Computed values

Calculations on fluorite-type PtGa₂ (space group Fm3̄m) with r2SCAN meta-GGA yield an E_form of the lowest-energy stoichiometric antisite pair of 1.85 eV.
With r²SCAN+rVV10, we obtain for Bi2SnTe4 (space group R-3m) an E_form of the lowest-energy stoichiometric antisite pair of 0.25 eV.
Calculations on orthorhombic Al1 N1 Zr3 (space group Cmcm) with r2SCAN meta-GGA yield an E_form of the lowest-energy stoichiometric antisite pair of 3.31 eV.
With r2SCAN meta-GGA, we obtain for δ-AuSn (space group P63/mmc) an E_form of the lowest-energy stoichiometric antisite pair of 1.08 eV.